crystal & space group & method & remark & heat of formation [eV per atom] \\
\hline
Ba$_{4}$PbSn$_{5}$O$_{15}$ & P4/mmm & r²SCAN & - & -2.32 \\
GaAl$_{2}$As$_{2}$P & P3m1 & r²SCAN & - & -0.61 \\
BiMoN3 & P4mm & PBE & - & 0.18 \\
AuBiTe$_{2}$ & P3m1 & r²SCAN & doubtful: it includes the strain energy of another functional's geometry & 0.02 \\